{"formula": "H5MnRb3", "sg": "No. 140", "xc": "PBEsol+DMFT", "remark": "not the ground state", "largest persistent d-electron local moment in the paramagnet [μ_B]": 4.699, "largest instantaneous d-shell moment m_inst [μ_B]": 4.733}
{"formula": "LaRh2Si2N", "sg": "I4/mmm", "case": "O substituting for N, 1 in 5", "xc": "PBEsol+DMFT", "largest persistent d-electron local moment in the paramagnet [μ_B]": 0.032, "largest instantaneous d-shell moment m_inst [μ_B]": 1.159}
{"formula": "FeIrB", "case": "(100) film, about 8 Å thick (on the ordered crystal's own axes)", "xc": "PBEsol+DMFT", "largest persistent d-electron local moment in the paramagnet [μ_B]": 2.633, "largest instantaneous d-shell moment m_inst [μ_B]": 2.829}
{"formula": "SeV", "sg": "No. 62", "xc": "PBEsol+DMFT", "largest persistent d-electron local moment in the paramagnet [μ_B]": 0.322, "largest instantaneous d-shell moment m_inst [μ_B]": 1.898, "mass enhancement m*/m": 1.425}
{"formula": "NbTaW6", "sg": "No. 123", "case": "neutral Ta vacancy defect (Vac_Ta), simulation box of 32 atoms", "xc": "PBEsol+DMFT", "largest persistent d-electron local moment in the paramagnet [μ_B]": 0.013, "largest instantaneous d-shell moment m_inst [μ_B]": 1.695}
{"formula": "β-AuTi3", "sg": "No. 223", "xc": "PBEsol+DMFT", "largest persistent d-electron local moment in the paramagnet [μ_B]": 0.194, "largest instantaneous d-shell moment m_inst [μ_B]": 1.666}
{"formula": "As2F12Mn", "sg": "No. 2", "case": "nanosheet, 2-layer-thick film", "xc": "PBEsol+DMFT", "largest persistent d-electron local moment in the paramagnet [μ_B]": 4.916, "largest instantaneous d-shell moment m_inst [μ_B]": 4.925}
{"formula": "stannite Cu2S4SnZn", "case": "Mo substitutional on Cu (Mo_Cu), on 1 of 8 sublattice sites", "xc": "PBEsol+DMFT", "largest persistent d-electron local moment in the paramagnet [μ_B]": 0.249, "largest instantaneous d-shell moment m_inst [μ_B]": 1.574}
{"formula": "SrRuCoO6", "sg": "P312", "xc": "PBEsol+DMFT", "largest persistent d-electron local moment in the paramagnet [μ_B]": 0.845, "largest instantaneous d-shell moment m_inst [μ_B]": 1.833}
{"formula": "Cu4Ni", "case": "thin film exposing the (110) face, ~8 Å slab cut parallel to {210} of the cubic parent structure, with Ir occupying the outermost Cu sites", "xc": "PBEsol+DMFT", "largest persistent d-electron local moment in the paramagnet [μ_B]": 0.387, "largest instantaneous d-shell moment m_inst [μ_B]": 1.028, "mass enhancement m*/m": 1.420}
{"formula": "C2InSbV4", "sg": "No. 187", "xc": "PBEsol+DMFT", "largest persistent d-electron local moment in the paramagnet [μ_B]": 0.263, "largest instantaneous d-shell moment m_inst [μ_B]": 1.821, "mass enhancement m*/m": 1.269}
{"formula": "CrRhPt4", "sg": "Cm", "xc": "PBEsol+DMFT", "largest persistent d-electron local moment in the paramagnet [μ_B]": 2.073, "largest instantaneous d-shell moment m_inst [μ_B]": 2.820, "mass enhancement m*/m": 1.980}
{"formula": "Cu2NiSr", "sg": "No. 166", "xc": "PBEsol+DMFT", "largest persistent d-electron local moment in the paramagnet [μ_B]": 0.114, "largest instantaneous d-shell moment m_inst [μ_B]": 0.941, "mass enhancement m*/m": 1.298}
{"formula": "CoPdNi3", "sg": "Cm", "xc": "PBEsol+DMFT", "largest persistent d-electron local moment in the paramagnet [μ_B]": 1.222, "largest instantaneous d-shell moment m_inst [μ_B]": 1.758, "mass enhancement m*/m": 2.644}
{"formula": "NiO4V", "sg": "No. 74", "xc": "PBEsol+DMFT", "largest persistent d-electron local moment in the paramagnet [μ_B]": 0.930, "largest instantaneous d-shell moment m_inst [μ_B]": 1.430}
{"formula": "Rb2MnCl6", "sg": "Fm-3m", "xc": "PBEsol+DMFT", "largest persistent d-electron local moment in the paramagnet [μ_B]": 3.244, "largest instantaneous d-shell moment m_inst [μ_B]": 3.455}
{"formula": "MnFe4B2P", "sg": "Fmmm", "xc": "PBEsol+DMFT", "largest persistent d-electron local moment in the paramagnet [μ_B]": 1.615, "largest instantaneous d-shell moment m_inst [μ_B]": 2.405}
{"formula": "Co2Fe13Ni", "sg": "No. 123", "case": "Mn substitutional on Co (Mn_Co) (site 1 of 2), on 1 of 4 sublattice sites", "xc": "PBEsol+DMFT", "largest persistent d-electron local moment in the paramagnet [μ_B]": 2.747, "largest instantaneous d-shell moment m_inst [μ_B]": 3.174}
{"formula": "β-Al2O5Ti", "case": "Fe substitutional on Al (Fe_Al), on 1 of 12 sublattice sites", "xc": "PBEsol+DMFT", "largest persistent d-electron local moment in the paramagnet [μ_B]": 4.671, "largest instantaneous d-shell moment m_inst [μ_B]": 4.702}
{"formula": "FeIr2Nb", "sg": "No. 123", "case": "Ta substitutional on Nb (Ta_Nb), on 1 of 8 sublattice sites", "xc": "PBEsol+DMFT", "largest persistent d-electron local moment in the paramagnet [μ_B]": 0.835, "largest instantaneous d-shell moment m_inst [μ_B]": 1.952}
{"formula": "Cl6K2MnNa", "sg": "No. 87", "xc": "PBEsol+DMFT", "largest persistent d-electron local moment in the paramagnet [μ_B]": 4.051, "largest instantaneous d-shell moment m_inst [μ_B]": 4.137}
{"formula": "Al2CoNi2Pt", "sg": "No. 99", "case": "(110) surface, thickness t = 4.0 Å", "xc": "PBEsol+DMFT", "largest persistent d-electron local moment in the paramagnet [μ_B]": 0.764, "largest instantaneous d-shell moment m_inst [μ_B]": 1.555, "mass enhancement m*/m": 1.855}
{"formula": "BFeSr", "sg": "No. 129", "case": "(100) surface, thickness t = 7.4 Å", "xc": "PBEsol+DMFT", "largest persistent d-electron local moment in the paramagnet [μ_B]": 0.529, "largest instantaneous d-shell moment m_inst [μ_B]": 1.780, "mass enhancement m*/m": 1.487}
{"formula": "SrNiSiN", "sg": "P4/nmm", "case": "(100) surface, 5.6 Å film", "xc": "PBEsol+DMFT", "largest persistent d-electron local moment in the paramagnet [μ_B]": 0.020, "largest instantaneous d-shell moment m_inst [μ_B]": 0.673, "mass enhancement m*/m": 1.008}